CaZn₂TeO₆ in #146 by CAM-B3LYP -> volume 11.9 Å³ per atom